Simulation summary

* AlIn4Ti5 in P4/mmm: r2SCAN+SOC mean density of states in a window of roughly ±0.2 eV centred on E_F 0.743 states/eV per atom